Boltzmann equation in PET-MAD, on a structure that the potential relaxed and DFT didn't gives Bi2InNaO6 [No. 4] (temperature: 300) a MLIP-BTE ⟨κ_lat⟩ at 300 K of 1.29 W/m-K, a lattice contribution to the thermal conductivity at 300 K, maximum over all directions (Boltzmann transport, machine-learnt potential) of 1.34 W/m-K, a lattice thermal conductivity along the least conductive direction at 300 K (BTE, machine-learned potential) of 1.25 W/m-K, a MLIP-based Boltzmann-transport lattice thermal conductivity anisotropy (highest/lowest direction) at 300 K of 1.07, a MLIP-BTE average κ_lat at 300 K with no isotope scattering of 1.29 W/m-K and an average fractional linewidth Γ/ω at T = 300 K from the phonon BTE with an ML potential of 7.5 %. Boltzmann equation in PET-MAD (on a structure that the potential relaxed and DFT didn't) predicts that PbFCl-type lanthanum oxide chloride (temperature: 300) has a MLIP-BTE ⟨κ_lat⟩ at 300 K of 5.80 W/m-K, a lattice contribution to the thermal conductivity at 300 K, maximum over all directions (Boltzmann transport, machine-learnt potential) of 7.70 W/m-K, a lattice thermal conductivity along the least conductive direction at 300 K (BTE, machine-learned potential) of 1.90 W/m-K, a MLIP-based Boltzmann-transport lattice thermal conductivity anisotropy (highest/lowest direction) at 300 K of 4.03, a MLIP-BTE average κ_lat at 300 K with no isotope scattering of 5.80 W/m-K and an average fractional linewidth Γ/ω at T = 300 K from the phonon BTE with an ML potential of 1.7 %. Boltzmann equation in PET-MAD, on a structure that the potential relaxed and DFT didn't gives GaGeK [No. 187] (temperature: 300, grain: 50) a MLIP-BTE ⟨κ_lat⟩ at 300 K of 4.93 W/m-K, a lattice contribution to the thermal conductivity at 300 K, maximum over all directions (Boltzmann transport, machine-learnt potential) of 6.58 W/m-K, a lattice thermal conductivity along the least conductive direction at 300 K (BTE, machine-learned potential) of 1.63 W/m-K, a MLIP-based Boltzmann-transport lattice thermal conductivity anisotropy (highest/lowest direction) at 300 K of 4.05, a MLIP-BTE average κ_lat at 300 K with no isotope scattering of 5.05 W/m-K and an average fractional linewidth Γ/ω at T = 300 K from the phonon BTE with an ML potential of 1.7 %. Boltzmann equation in PET-MAD, on a structure that the potential relaxed and DFT didn't gives Bi2HfMgO6 [No. 146] (temperature: 300) a MLIP-BTE ⟨κ_lat⟩ at 300 K of 2.41 W/m-K, a lattice contribution to the thermal conductivity at 300 K, maximum over all directions (Boltzmann transport, machine-learnt potential) of 2.57 W/m-K, a lattice thermal conductivity along the least conductive direction at 300 K (BTE, machine-learned potential) of 2.10 W/m-K, a MLIP-based Boltzmann-transport lattice thermal conductivity anisotropy (highest/lowest direction) at 300 K of 1.22, a MLIP-BTE average κ_lat at 300 K with no isotope scattering of 2.41 W/m-K and an average fractional linewidth Γ/ω at T = 300 K from the phonon BTE with an ML potential of 5.3 %. Boltzmann equation in PET-MAD, on a structure that the potential relaxed and DFT didn't predicts that BiRbSr [No. 129] (temperature: 300) has a MLIP-BTE ⟨κ_lat⟩ at 300 K of 0.74 W/m-K, a lattice contribution to the thermal conductivity at 300 K, maximum over all directions (Boltzmann transport, machine-learnt potential) of 0.88 W/m-K, a lattice thermal conductivity along the least conductive direction at 300 K (BTE, machine-learned potential) of 0.47 W/m-K, a MLIP-based Boltzmann-transport lattice thermal conductivity anisotropy (highest/lowest direction) at 300 K of 1.89, a MLIP-BTE average κ_lat at 300 K with no isotope scattering of 0.75 W/m-K and an average fractional linewidth Γ/ω at T = 300 K from the phonon BTE with an ML potential of 4.2 %. Boltzmann equation in PET-MAD, on a structure that the potential relaxed and DFT didn't gives NaZnInTe3 [Cc] (temperature: 300) a MLIP-BTE ⟨κ_lat⟩ at 300 K of 0.90 W/m-K, a lattice contribution to the thermal conductivity at 300 K, maximum over all directions (Boltzmann transport, machine-learnt potential) of 1.02 W/m-K, a lattice thermal conductivity along the least conductive direction at 300 K (BTE, machine-learned potential) of 0.81 W/m-K, a MLIP-based Boltzmann-transport lattice thermal conductivity anisotropy (highest/lowest direction) at 300 K of 1.26, a MLIP-BTE average κ_lat at 300 K with no isotope scattering of 0.90 W/m-K and an average fractional linewidth Γ/ω at T = 300 K from the phonon BTE with an ML potential of 4.2 %. Boltzmann equation in PET-OMat, on a structure that the potential relaxed and DFT didn't gives Ba3C3CoN3 [No. 176] (temperature: 300) a MLIP-BTE ⟨κ_lat⟩ at 300 K of 2.23 W/m-K, a lattice contribution to the thermal conductivity at 300 K, maximum over all directions (Boltzmann transport, machine-learnt potential) of 3.39 W/m-K, a lattice thermal conductivity along the least conductive direction at 300 K (BTE, machine-learned potential) of 1.65 W/m-K, a MLIP-based Boltzmann-transport lattice thermal conductivity anisotropy (highest/lowest direction) at 300 K of 2.05, a MLIP-BTE average κ_lat at 300 K with no isotope scattering of 2.24 W/m-K and an average fractional linewidth Γ/ω at T = 300 K from the phonon BTE with an ML potential of 4.3 %. Boltzmann equation in PET-MAD, on a structure that the potential relaxed and DFT didn't gives MgO3Pt [No. 148] (temperature: 300, grain: 20) a MLIP-BTE ⟨κ_lat⟩ at 300 K of 18.48 W/m-K, a lattice contribution to the thermal conductivity at 300 K, maximum over all directions (Boltzmann transport, machine-learnt potential) of 21.42 W/m-K, a lattice thermal conductivity along the least conductive direction at 300 K (BTE, machine-learned potential) of 12.59 W/m-K, a MLIP-based Boltzmann-transport lattice thermal conductivity anisotropy (highest/lowest direction) at 300 K of 1.70, a MLIP-BTE average κ_lat at 300 K with no isotope scattering of 18.66 W/m-K and an average fractional linewidth Γ/ω at T = 300 K from the phonon BTE with an ML potential of 1.0 %. Boltzmann equation in PET-MAD, on a structure that the potential relaxed and DFT didn't predicts that O4SbSc [No. 13] (temperature: 300) has a MLIP-BTE ⟨κ_lat⟩ at 300 K of 14.89 W/m-K, a lattice contribution to the thermal conductivity at 300 K, maximum over all directions (Boltzmann transport, machine-learnt potential) of 17.34 W/m-K, a lattice thermal conductivity along the least conductive direction at 300 K (BTE, machine-learned potential) of 13.24 W/m-K, a MLIP-based Boltzmann-transport lattice thermal conductivity anisotropy (highest/lowest direction) at 300 K of 1.31, a MLIP-BTE average κ_lat at 300 K with no isotope scattering of 14.94 W/m-K and an average fractional linewidth Γ/ω at T = 300 K from the phonon BTE with an ML potential of 1.1 %. Boltzmann equation in PET-MAD, on a structure that the potential relaxed and DFT didn't gives B1 yttrium mononitride (temperature: 300) a MLIP-BTE ⟨κ_lat⟩ at 300 K of 16.62 W/m-K, a lattice contribution to the thermal conductivity at 300 K, maximum over all directions (Boltzmann transport, machine-learnt potential) of 16.62 W/m-K, a lattice thermal conductivity along the least conductive direction at 300 K (BTE, machine-learned potential) of 16.62 W/m-K, a MLIP-based Boltzmann-transport lattice thermal conductivity anisotropy (highest/lowest direction) at 300 K of 1.00, a MLIP-BTE average κ_lat at 300 K with no isotope scattering of 16.63 W/m-K and an average fractional linewidth Γ/ω at T = 300 K from the phonon BTE with an ML potential of 2.0 %. Boltzmann equation in PET-MAD, on a structure that the potential relaxed and DFT didn't gives AgLaO3 [No. 62] (temperature: 300) a MLIP-BTE ⟨κ_lat⟩ at 300 K of 5.12 W/m-K, a lattice contribution to the thermal conductivity at 300 K, maximum over all directions (Boltzmann transport, machine-learnt potential) of 7.56 W/m-K, a lattice thermal conductivity along the least conductive direction at 300 K (BTE, machine-learned potential) of 3.15 W/m-K, a MLIP-based Boltzmann-transport lattice thermal conductivity anisotropy (highest/lowest direction) at 300 K of 2.40, a MLIP-BTE average κ_lat at 300 K with no isotope scattering of 5.14 W/m-K and an average fractional linewidth Γ/ω at T = 300 K from the phonon BTE with an ML potential of 2.0 %. Boltzmann equation in PET-MAD, on a structure that the potential relaxed and DFT didn't predicts that lithium zinc orthogermanate [No. 31] (temperature: 300) has a MLIP-BTE ⟨κ_lat⟩ at 300 K of 16.80 W/m-K, a lattice contribution to the thermal conductivity at 300 K, maximum over all directions (Boltzmann transport, machine-learnt potential) of 22.31 W/m-K, a lattice thermal conductivity along the least conductive direction at 300 K (BTE, machine-learned potential) of 11.05 W/m-K, a MLIP-based Boltzmann-transport lattice thermal conductivity anisotropy (highest/lowest direction) at 300 K of 2.02, a MLIP-BTE average κ_lat at 300 K with no isotope scattering of 17.80 W/m-K and an average fractional linewidth Γ/ω at T = 300 K from the phonon BTE with an ML potential of 0.9 %. Boltzmann equation in PET-MAD, on a structure that the potential relaxed and DFT didn't gives O5PdSr4 [No. 15] (temperature: 300) a MLIP-BTE ⟨κ_lat⟩ at 300 K of 3.74 W/m-K, a lattice contribution to the thermal conductivity at 300 K, maximum over all directions (Boltzmann transport, machine-learnt potential) of 3.96 W/m-K, a lattice thermal conductivity along the least conductive direction at 300 K (BTE, machine-learned potential) of 3.51 W/m-K, a MLIP-based Boltzmann-transport lattice thermal conductivity anisotropy (highest/lowest direction) at 300 K of 1.13, a MLIP-BTE average κ_lat at 300 K with no isotope scattering of 3.76 W/m-K and an average fractional linewidth Γ/ω at T = 300 K from the phonon BTE with an ML potential of 3.4 %. Boltzmann equation in PET-MAD, on a structure that the potential relaxed and DFT didn't predicts that tantalum orthoborate [No. 141] (temperature: 300) has a MLIP-BTE ⟨κ_lat⟩ at 300 K of 40.21 W/m-K, a lattice contribution to the thermal conductivity at 300 K, maximum over all directions (Boltzmann transport, machine-learnt potential) of 45.86 W/m-K, a lattice thermal conductivity along the least conductive direction at 300 K (BTE, machine-learned potential) of 37.38 W/m-K, a MLIP-based Boltzmann-transport lattice thermal conductivity anisotropy (highest/lowest direction) at 300 K of 1.23, a MLIP-BTE average κ_lat at 300 K with no isotope scattering of 40.36 W/m-K and an average fractional linewidth Γ/ω at T = 300 K from the phonon BTE with an ML potential of 0.7 %. Boltzmann equation in PET-MAD, on a structure that the potential relaxed and DFT didn't predicts that BrMgNZn [No. 51] (temperature: 300) has a MLIP-BTE ⟨κ_lat⟩ at 300 K of 3.29 W/m-K, a lattice contribution to the thermal conductivity at 300 K, maximum over all directions (Boltzmann transport, machine-learnt potential) of 5.42 W/m-K, a lattice thermal conductivity along the least conductive direction at 300 K (BTE, machine-learned potential) of 1.19 W/m-K, a MLIP-based Boltzmann-transport lattice thermal conductivity anisotropy (highest/lowest direction) at 300 K of 4.55, a MLIP-BTE average κ_lat at 300 K with no isotope scattering of 3.43 W/m-K and an average fractional linewidth Γ/ω at T = 300 K from the phonon BTE with an ML potential of 5.8 %. Boltzmann equation in PET-MAD, on a structure that the potential relaxed and DFT didn't gives lithium digermanate [No. 31] (temperature: 300) a MLIP-BTE ⟨κ_lat⟩ at 300 K of 7.56 W/m-K, a lattice contribution to the thermal conductivity at 300 K, maximum over all directions (Boltzmann transport, machine-learnt potential) of 9.14 W/m-K, a lattice thermal conductivity along the least conductive direction at 300 K (BTE, machine-learned potential) of 4.63 W/m-K, a MLIP-based Boltzmann-transport lattice thermal conductivity anisotropy (highest/lowest direction) at 300 K of 1.97, a MLIP-BTE average κ_lat at 300 K with no isotope scattering of 7.67 W/m-K and an average fractional linewidth Γ/ω at T = 300 K from the phonon BTE with an ML potential of 2.7 %. Boltzmann equation in PET-MAD, on a structure that the potential relaxed and DFT didn't predicts that Cs3K2ThP3 [C2/m] (temperature: 300) has a MLIP-BTE ⟨κ_lat⟩ at 300 K of 0.38 W/m-K, a lattice contribution to the thermal conductivity at 300 K, maximum over all directions (Boltzmann transport, machine-learnt potential) of 0.46 W/m-K, a lattice thermal conductivity along the least conductive direction at 300 K (BTE, machine-learned potential) of 0.32 W/m-K, a MLIP-based Boltzmann-transport lattice thermal conductivity anisotropy (highest/lowest direction) at 300 K of 1.43, a MLIP-BTE average κ_lat at 300 K with no isotope scattering of 0.38 W/m-K and an average fractional linewidth Γ/ω at T = 300 K from the phonon BTE with an ML potential of 4.7 %. Boltzmann equation in PET-OMat, on a structure that the potential relaxed and DFT didn't predicts that AsRuTe [No. 14] (temperature: 300) has a MLIP-BTE ⟨κ_lat⟩ at 300 K of 17.14 W/m-K, a lattice contribution to the thermal conductivity at 300 K, maximum over all directions (Boltzmann transport, machine-learnt potential) of 18.11 W/m-K, a lattice thermal conductivity along the least conductive direction at 300 K (BTE, machine-learned potential) of 15.56 W/m-K, a MLIP-based Boltzmann-transport lattice thermal conductivity anisotropy (highest/lowest direction) at 300 K of 1.16, a MLIP-BTE average κ_lat at 300 K with no isotope scattering of 18.07 W/m-K and an average fractional linewidth Γ/ω at T = 300 K from the phonon BTE with an ML potential of 0.2 %. Boltzmann equation in PET-MAD, on a structure that the potential relaxed and DFT didn't gives CuLiO [No. 139] (temperature: 300) a MLIP-BTE ⟨κ_lat⟩ at 300 K of 9.00 W/m-K, a lattice contribution to the thermal conductivity at 300 K, maximum over all directions (Boltzmann transport, machine-learnt potential) of 9.96 W/m-K, a lattice thermal conductivity along the least conductive direction at 300 K (BTE, machine-learned potential) of 7.08 W/m-K, a MLIP-based Boltzmann-transport lattice thermal conductivity anisotropy (highest/lowest direction) at 300 K of 1.41, a MLIP-BTE average κ_lat at 300 K with no isotope scattering of 9.16 W/m-K and an average fractional linewidth Γ/ω at T = 300 K from the phonon BTE with an ML potential of 1.9 %. Boltzmann equation in PET-MAD, on a structure that the potential relaxed and DFT didn't predicts that BaB2S4 [P4/nbm] (temperature: 300) has a MLIP-BTE ⟨κ_lat⟩ at 300 K of 8.03 W/m-K, a lattice contribution to the thermal conductivity at 300 K, maximum over all directions (Boltzmann transport, machine-learnt potential) of 19.05 W/m-K, a lattice thermal conductivity along the least conductive direction at 300 K (BTE, machine-learned potential) of 2.52 W/m-K, a MLIP-based Boltzmann-transport lattice thermal conductivity anisotropy (highest/lowest direction) at 300 K of 7.57, a MLIP-BTE average κ_lat at 300 K with no isotope scattering of 8.53 W/m-K and an average fractional linewidth Γ/ω at T = 300 K from the phonon BTE with an ML potential of 1.7 %. Boltzmann equation in PET-OMat, on a structure that the potential relaxed and DFT didn't gives KSm2CuSe4 [Cmcm] (temperature: 300) a MLIP-BTE ⟨κ_lat⟩ at 300 K of 1.15 W/m-K, a lattice contribution to the thermal conductivity at 300 K, maximum over all directions (Boltzmann transport, machine-learnt potential) of 1.69 W/m-K, a lattice thermal conductivity along the least conductive direction at 300 K (BTE, machine-learned potential) of 0.87 W/m-K, a MLIP-based Boltzmann-transport lattice thermal conductivity anisotropy (highest/lowest direction) at 300 K of 1.95, a MLIP-BTE average κ_lat at 300 K with no isotope scattering of 1.16 W/m-K and an average fractional linewidth Γ/ω at T = 300 K from the phonon BTE with an ML potential of 3.7 %. Boltzmann equation in PET-MAD (on a structure that the potential relaxed and DFT didn't) gives Ge2Ru [No. 12] (temperature: 300) a MLIP-BTE ⟨κ_lat⟩ at 300 K of 7.40 W/m-K, a lattice contribution to the thermal conductivity at 300 K, maximum over all directions (Boltzmann transport, machine-learnt potential) of 8.30 W/m-K, a lattice thermal conductivity along the least conductive direction at 300 K (BTE, machine-learned potential) of 6.10 W/m-K, a MLIP-based Boltzmann-transport lattice thermal conductivity anisotropy (highest/lowest direction) at 300 K of 1.34, a MLIP-BTE average κ_lat at 300 K with no isotope scattering of 7.80 W/m-K and an average fractional linewidth Γ/ω at T = 300 K from the phonon BTE with an ML potential of 1.1 %. Boltzmann equation in PET-MAD, on a structure that the potential relaxed and DFT didn't gives CsLi2PS4 [No. 121] (temperature: 300) a MLIP-BTE ⟨κ_lat⟩ at 300 K of 1.30 W/m-K, a lattice contribution to the thermal conductivity at 300 K, maximum over all directions (Boltzmann transport, machine-learnt potential) of 1.31 W/m-K, a lattice thermal conductivity along the least conductive direction at 300 K (BTE, machine-learned potential) of 1.29 W/m-K, a MLIP-based Boltzmann-transport lattice thermal conductivity anisotropy (highest/lowest direction) at 300 K of 1.02, a MLIP-BTE average κ_lat at 300 K with no isotope scattering of 1.30 W/m-K and an average fractional linewidth Γ/ω at T = 300 K from the phonon BTE with an ML potential of 7.9 %. Boltzmann equation in PET-MAD, on a structure that the potential relaxed and DFT didn't gives CdNa3SbTe [No. 26] (temperature: 300) a MLIP-BTE ⟨κ_lat⟩ at 300 K of 0.58 W/m-K, a lattice contribution to the thermal conductivity at 300 K, maximum over all directions (Boltzmann transport, machine-learnt potential) of 0.71 W/m-K, a lattice thermal conductivity along the least conductive direction at 300 K (BTE, machine-learned potential) of 0.50 W/m-K, a MLIP-based Boltzmann-transport lattice thermal conductivity anisotropy (highest/lowest direction) at 300 K of 1.42, a MLIP-BTE average κ_lat at 300 K with no isotope scattering of 0.58 W/m-K and an average fractional linewidth Γ/ω at T = 300 K from the phonon BTE with an ML potential of 5.4 %.